Calculated properties

We ran HSE03 on gallium incorporated on the manganese sublattice in MnSe [No. 166] (1 in 14) and found that its calculated largest energy gap near the Fermi level is 0.746 eV, its calculated E_LUMO − E_HOMO is 0.409 eV, its total spin magnetic moment of the cell is 4 Bohr magnetons and its highest spin moment of any atom is 4.453 Bohr magnetons. In the lab, undoped MnSe (NaCl type, Fm-3m) shows a band gap of 2.5 eV.

When TaNiAl2 [I-4m2] is calculated with PET-OMat-S (machine-learned potential), the average volume per atom is 15 Å3/atom.

When selenium incorporated on the bromine sublattice (site 1 of 2) in HgCuSBr [No. 51] (12.5% Se) is calculated with GGA-PBEsol (remark: doubtful: the moment doesn't fit the electron count, so bands are partly filled on this k-mesh), the total spin magnetic moment of the cell is 0.756 Bohr magnetons and the highest spin moment of any atom is 0.138 Bohr magnetons.

We ran GGA-PBEsol on a (100) slab of SnSiO4 [No. 113] (11.3 Å film) and found that its electron affinity (EA) is 5.6 eV.

We ran MACE-MPA-0 (machine-learned potential) on Ga3AsN2 [No. 119] (remark: doubtful: it relaxed to a cell whose proportions differ from the given one's by over 8%) and found that its mixing enthalpy with respect to F-43m GaN and F-43m GaAs is 239 meV per atom.

When selenium incorporated on the iodine sublattice (site 3 of 6) in 6H-CdI2 [No. 156] (4.17% Se) is calculated with PBE+D3, the total spin magnetic moment of the cell is 0.998 Bohr magnetons and the highest spin moment of any atom is 0.265 Bohr magnetons.

We ran EAM (force field) on Ni5CoFePt [No. 71] and found that its bulk modulus B0 is 192 GPa.

When Hg substituting for Al (next to 4 As) in Ga3Al3P2As4 [Cm] (11.1% Hg) is calculated with GGA-PBE, the calculated largest energy gap near the Fermi level is 0.679 eV and the calculated E_LUMO − E_HOMO is 0.000 eV.